Na5Cl3I2 (C2/m), (100) surface, 18.4 Å film | PBE | surface energy per unit area: 0.22 J m-2